1. WSiC2 (space group R3m), (11-20) surface, 6.2 Å film: DFT-PBEsol ionization energy 4.8 eV
2. rhombohedral ordered Cd0.5Zn0.5Se(11-20) (space group R3m, no. 160), film 8.4 angstroms in thickness: DFT-r2SCAN ionization energy 6.0 eV
3. rhombohedral Sb2SeTe2 (space group R3m, no. 160), 2D slab, 2-layer: HSE06@PBE (remark: doubtful) ionization energy 4.5 eV
4. rhombohedral indium sulfide(11-20) (space group R-3, no. 148), film 6.5 angstroms in thickness: DFT (LDA) ionization energy 6.5 eV
5. Ga3AsSb2 (space group Cmc21), (110) surface, 4.1 Å film: DFT-r2SCAN ionization energy 5.5 eV
6. rhombohedral CdPbSeTe(11-20) (space group R3m, no. 160), film 8.5 angstroms in thickness: rev-vdW-DF2 ionization energy 5.0 eV
7. tetragonal Sn3MgO4 (space group I4mm, no. 107), 2D slab, thickness 1 layer: vdW-DF-C09 (remark: doubtful) ionization energy 5.1 eV
8. orthorhombic ordered Cd0.8Hg0.2Te(100) (space group Imm2, no. 44), film 4.6 angstroms in thickness: DFT-PBE ionization energy 5.2 eV
9. beta-silicon nitride(0001) (space group P63/m, no. 176), film 4.4 angstroms in thickness: HSE06@PBE ionization energy 6.8 eV
10. rock-salt lead sulfide(110), film 10.6 angstroms in thickness: DFT-PBE ionization energy 4.3 eV [expt.: PbS (Fm-3m): ionisation energy 5 eV (photoemission threshold)]
11. orthorhombic AlGaInSb3(100) (space group Imm2, no. 44), film 11.1 angstroms in thickness: HSE06@PBE ionization energy 4.8 eV
12. monoclinic Si2CGe(010) (space group Cm, no. 8), film 6.8 angstroms in thickness: DFT-PBEsol ionization energy 5.0 eV